Calculated properties

We ran a mean-field microkinetic model on RPBE//rev-vdW-DF2 (worse than guessing on published processes) on thermal ALD of Ru on Ru(10-15) using Ru(chd)(CO)3 followed by O2 and then H2 (doses: 10 Pa for 2 s then 100 Pa for 10 s then 100 Pa for 10 s, with 5 s purges, chd: 1,3-cyclohexadiene) (remark: this model missed its lab check; every site acts as a step edge in the model; the precursor already loosens a ligand as it lands; the model has no sink for the precursor's carbon, so any that stays limits growth; saturation is unsure, as dense layers rebuild the surface; unlimited, CVD-like growth from an endless supply of gas) and found that its net growth per cycle of ruthenium at a deposition temperature of 200 °C is 2.3 atoms/nm².